First-principles data

m-hafnium dioxide, vanadium replacing Hf, charge 0, spin 1/2, about C1 symmetry, nucleus: V with 7 O at 1.84 to 2.34 Å, part of the defect and with the most spin by PBEsol on HSE06 geometries (remark: transition-metal guests' couplings missed their lab check; the orbital term is left out, and may be large) => A_iso(⁵¹V) -119 MHz, vanadium-51 axial hyperfine parameter b (with A∥ = a + 2b) 90.8 MHz
4H-silicon carbide (P6_3mc, hexagonal), antisite C on the Si sublattice adjacent to vanadium replacing Si, 4H polytype, charge 0, spin 1/2, on the quasi-cubic site of Si and the quasi-cubic site of Si, about C1 symmetry, nucleus: V with 4 C at 1.96 to 1.99 Å, part of the defect and with the most spin by hybrid DFT (HSE06) (remark: transition-metal guests' couplings missed their lab check; the orbital term is left out, and may be large) => A_iso(⁵¹V) -53.5 MHz, vanadium-51 axial hyperfine parameter b (with A∥ = a + 2b) 87.4 MHz